Simulation summary

| crystal | symmetry | case | method | remark | activation energy of diffusion with equilibrium vacancies, Zr-rich [eV] | activation energy of diffusion with equilibrium vacancies, B-rich [eV] |
|---|---|---|---|---|---|---|
| ZrB$_2$ (zirconium diboride) | P6/mmm | vacancy-assisted Be migration, on Zr's site, paired with a vacancy of Zr, rich limits set by the pure elements or spontaneous vacancies, ignoring other compounds | PBEsol on r2SCAN geometries | the same calculation in r2SCAN missed its lab check; may not be converged with the cell's size; an upper bound; diffusion in real samples may be far faster | 10.15 | 6.90 |